Crystal & Space group & Case & Method & Remark & Formation energy per atom [eV atom⁻¹] & lab value \\
\hline
C3 Ge6 Si1 & Cm, monoclinic & - & DFT (LDA) & - & 0.45 & - \\
HfZr2TiS4O4 & C2 & - & DFT-r2SCAN & doubtful: it includes the strain energy of another functional's geometry & -2.43 & - \\
ordered Mg$_{0.5}$Zn$_{0.5}$I$_2$ & P2/m, monoclinic & sheet, layer number N = 1 & PET-OMAD-S+D3(BJ) (machine-learned potential) & - & -1.01 & - \\
anatase-type zirconia & - & - & DFT-PBE & - & -3.45 & ZrO2 (phase not stated): formation enthalpy -1097.5 kJ/mol (298 K) \\
ordered Cs$_{0.25}$Rb$_{0.75}$H & Pm-3m, cubic & - & PBE+D3 & - & -0.17 & - \\
SrCaGaTaO6 & I-4 & - & DFT-PBEsol & - & -2.87 & - \\
TiSiGe & P2/c & - & revPBE & doubtful: it includes the strain energy of another functional's geometry & -0.41 & - \\
ordered Al$_{0.875}$Ga$_{0.125}$Te$_{0.375}$Se$_{0.375}$S$_{0.25}$ & Pm, monoclinic & - & PBE+D3(BJ) & - & -0.54 & - \\